Computed values

Al1 Cl1 S1 (C2/m, #12) was studied in r2SCAN+rVV10, where its absolute value of eQV_zz/h at the sulfur nucleus equals 5.80 MHz, its highest-frequency S NQR line equals 3.28 MHz, its zz component of the Cl electric-field-gradient tensor in its principal axis system equals 13.0 ×10²¹ V/m², its asymmetry parameter of the electric field gradient at Cl equals 0.14, its absolute value of eQV_zz/h at the chlorine nucleus equals 25.7 MHz and its highest-frequency Cl NQR line equals 12.9 MHz.

Cu3 Se2 (R3m, #160) was studied in r2SCAN, where its L* value equals 54, its CIE a* equals -10, its b* equals 0.00 and its chroma in the CIE L*a*b* colour space equals 10.